First-principles data

| formula | symmetry | system | theory | remark | result | observed |
|---|---|---|---|---|---|---|
| zinc silicate-II | - | - | HSE06@PBE | - | theoretical largest Eg near the Fermi energy 4.710 eV; theoretical energy gap between occupied and unoccupied states 4.710 eV | Zn2SiO4 (willemite, R-3): band gap = 5.4 eV |
| trigonal InGa3S4 | P3m1 | iodine substituting for sulfur (I(S)) (site 3 of 4), substituted fraction x = 1/16 | r2SCAN+D3(BJ) | - | theoretical largest Eg near the Fermi energy 1.164 eV; theoretical energy gap between occupied and unoccupied states 0.000 eV | - |
| ceria (CeO2) | Fm-3m | - | PBE0 | - | theoretical largest Eg near the Fermi energy 4.358 eV; theoretical energy gap between occupied and unoccupied states 4.358 eV | band gap = 3.2 eV (bulk) |
| trigonal CdHgCa2S4 | P3m1 | - | PBEsol | - | theoretical largest Eg near the Fermi energy 0.760 eV; theoretical energy gap between occupied and unoccupied states 0.760 eV | - |
| Ga3Al5As8 | P3m1 | Zn substituting for Ga (site 2 of 3), 1 in 9 | PBE | doubtful | theoretical largest Eg near the Fermi energy 0.714 eV | - |
| trigonal SiC (silicon carbide) | P3m1 | molybdenum substituting for silicon (Mo(Si)) (site 2 of 5), substituted fraction x = 1/20 | PBE | doubtful: the moment doesn't fit the electron count, so bands are partly filled on this k-mesh | theoretical largest Eg near the Fermi energy 1.225 eV; theoretical energy gap between occupied and unoccupied states 0.000 eV | undoped SiC (6H, P63mc): band gap = 3.02 eV (indirect) |
| hexagonal NaBeSb | P63/mmc | -1.6% biaxial strain in the (0001) plane | LDA (VWN) | - | theoretical largest Eg near the Fermi energy 0.757 eV; theoretical energy gap between occupied and unoccupied states 0.757 eV | - |
| B1 lithium hydride | - | - | PBEsol0 | - | theoretical largest Eg near the Fermi energy 4.550 eV; theoretical energy gap between occupied and unoccupied states 4.550 eV | - |
| monoclinic Mg2CdZnO4 | Cm | neutral vacant zinc site (Va(Zn)) (site 1 of 2), 32-atom host supercell | PBE | - | theoretical largest Eg near the Fermi energy 1.319 eV; theoretical energy gap between occupied and unoccupied states 0.000 eV | - |
| monoclinic LaYNb2O8 | C2 | molybdenum substituting for niobium (Mo(Nb)) (site 2 of 2), substituted fraction x = 1/4 | PBEsol | - | theoretical largest Eg near the Fermi energy 2.579 eV; theoretical energy gap between occupied and unoccupied states 0.085 eV | - |
| 4H-ZnS | P63mc | neutral Zn interstitial, 32-atom cell | HSE06@PBE | - | theoretical largest Eg near the Fermi energy 1.470 eV; theoretical energy gap between occupied and unoccupied states 0.811 eV | undoped ZnS (4H, P63mc): band gap = 3.85 eV |
| monoclinic SnGe2N4 | P21/m | - | HSE06 | - | theoretical largest Eg near the Fermi energy 2.602 eV; theoretical energy gap between occupied and unoccupied states 2.602 eV | - |
| BaSr2Ti3O9 | P-3m1 | - | PBE | - | theoretical largest Eg near the Fermi energy 1.802 eV; theoretical energy gap between occupied and unoccupied states 1.802 eV | - |
| spinel MgGa2O4 | Fd-3m | neutral Mg vacancy, 28-atom cell | PBE+D3(BJ) | - | theoretical largest Eg near the Fermi energy 2.776 eV; theoretical energy gap between occupied and unoccupied states 0.193 eV | - |
| cubic Cu2O (cuprous oxide) | Pn-3m | - | HSE06 | - | theoretical largest Eg near the Fermi energy 2.102 eV; theoretical energy gap between occupied and unoccupied states 2.102 eV | band gap = 2.0 eV (cuprite) |
| NaLiAu2I2Br4 | P1 | - | PBEsol | - | theoretical largest Eg near the Fermi energy 1.088 eV; theoretical energy gap between occupied and unoccupied states 0.257 eV | - |
| trigonal InGaAl2N4 | P3m1 | - | HSEsol | - | theoretical largest Eg near the Fermi energy 2.428 eV; theoretical energy gap between occupied and unoccupied states 2.428 eV | - |
| MgCdSn2O6 | R3 | neutral Cd-on-Mg antisite, 40-atom cell | revTPSS | - | theoretical largest Eg near the Fermi energy 1.767 eV; theoretical energy gap between occupied and unoccupied states 1.767 eV | - |
| TiAsCl | P3m1 | V substituting for Ti, under -1% of biaxial strain in the (0001) plane, 1 in 9 | LDA | - | theoretical largest Eg near the Fermi energy 0.266 eV; theoretical energy gap between occupied and unoccupied states 0.000 eV | - |
| monoclinic Ge3SiO8 | C2/m | bismuth substituting for germanium (Bi(Ge)) (site 2 of 2), 16.7% Bi substitution | HSE06 | doubtful | theoretical largest Eg near the Fermi energy 1.315 eV; total spin moment ms of the cell 0.000 μB; maximum local spin moment 0.000 μB | - |
| tetragonal Mg2SnSiN4 | I-4 | - | revPBE | - | theoretical largest Eg near the Fermi energy 2.493 eV; theoretical energy gap between occupied and unoccupied states 2.493 eV | - |
| WMoTe4 | P-6m2 | Se substituting for Te (next to 3 W), 1 in 16 | HSE06@PBE | - | theoretical largest Eg near the Fermi energy 1.139 eV; theoretical energy gap between occupied and unoccupied states 1.139 eV | - |
| rhombohedral In2ScGaO6 | R3 | silicon substituting for gallium (Si(Ga)), substituted fraction x = 1/4 | r2SCAN | - | theoretical largest Eg near the Fermi energy 2.896 eV; theoretical energy gap between occupied and unoccupied states 0.000 eV | - |
| monoclinic Mg2GeSiN4 | Pc | neutral antisite germanium on the silicon sublattice (Ge(Si)), 32-atom host supercell | HSEsol | - | theoretical largest Eg near the Fermi energy 4.539 eV; theoretical energy gap between occupied and unoccupied states 4.539 eV | - |
| trigonal SiGe | P3m1 | - | B3LYP | doubtful | theoretical largest Eg near the Fermi energy 1.679 eV; theoretical energy gap between occupied and unoccupied states 1.679 eV | Si0.5Ge0.5 (alloy, amorphous): optical gap = 1.45 eV (film, hydrogenated a-Si,Ge:H, about 50 at.% Ge, glow discharge, Tauc plot) |
| delafossite copper indium oxide | - | -2% biaxial strain in the (0001) plane | revPBE | - | theoretical largest Eg near the Fermi energy 0.292 eV; theoretical energy gap between occupied and unoccupied states 0.292 eV | - |
| Pb3ZrTi2O9 | Pm | Ba substituting for Pb (4-fold site), 1 in 6 | HSE06 | - | theoretical largest Eg near the Fermi energy 3.401 eV; theoretical energy gap between occupied and unoccupied states 3.401 eV | - |
| trigonal InGaP2 | P3m1 | neutral antisite phosphorus on the gallium sublattice (P(Ga)), 36-atom host supercell | PBE | - | theoretical largest Eg near the Fermi energy 0.276 eV; theoretical energy gap between occupied and unoccupied states 0.276 eV | undoped Ga0.5In0.5P (alloy, F-43m): band gap = 1.85 eV (direct) |
| monoclinic Sr2HfSnO6 | C2/m | - | HSE06+D3(BJ) | - | theoretical largest Eg near the Fermi energy 5.890 eV; theoretical energy gap between occupied and unoccupied states 5.890 eV | - |
| HfSe2 (hafnium diselenide) | - | titanium substituting for hafnium (Ti(Hf)) in a sheet, substituted fraction x = 1/12 | HSE06 | - | theoretical largest Eg near the Fermi energy 1.001 eV; theoretical energy gap between occupied and unoccupied states 1.001 eV | - |
| trigonal Al3As2Sb | P3m1 | - | HSE06 | - | theoretical largest Eg near the Fermi energy 1.457 eV; theoretical energy gap between occupied and unoccupied states 1.457 eV | - |
| trigonal In3GaTeSe3 | P3m1 | neutral antisite indium on the gallium sublattice (In(Ga)), 32-atom host supercell | HSE06@PBE | - | theoretical largest Eg near the Fermi energy 0.943 eV; theoretical energy gap between occupied and unoccupied states 0.943 eV | - |